Simulation summary

When Fe3MoO6 (space group Cm) is calculated with r2SCAN+U, the formation energy is -1.72 eV/atom.
We ran r2SCAN+rVV10 on Y2ScNi2Bi5 (space group I-4m2) and found that its density is 9.33 g/cm³, its energy above competing phases is 51 meV/atom, its cohesive energy is 4.17 eV/atom and its states at Fermi level is 0.43 per eV per atom.
When HoCrO4 (space group P21/c) is calculated with DFT (r2SCAN), the shear modulus is 51 GPa and the Young's modulus is 134 GPa.
We ran r2SCAN+rVV10 on Ca2SBr2 (space group P-3m1) and found that its density is 3.21 g/cm³, its energy above competing phases is 9 meV/atom and its cohesive energy is 4.46 eV/atom.
When MnFe2O4 (space group Cmcm) is calculated with r2SCAN+U, the calculated least direct gap is 1.49 eV.
When Th4Zr3MoSb4 (space group C2/m) is calculated with DFT (r2SCAN), the density is 9.36 g/cm³, the energy above competing phases is 99 meV/atom, the cohesive energy is 5.41 eV/atom and the states at Fermi level is 0.67 per eV per atom.
When ZrV2S5 (space group P-1) is calculated with r2SCAN+rVV10 (remark: the magnetic order is undecided), the largest atomic moment is 1.88 μB, the magnetisation is 0.25 T, the size of the spin polarisation at Fermi level is 100 % and the lead of parallel spins over the best other order is 0.0 meV per magnetic atom.
We ran DFT-PBEsol on NbMnGe (space group P-62m) and found that its density is 8.56 g/cm³, its energy above competing phases is 12 meV/atom and its states at Fermi level is 0.55 per eV per atom.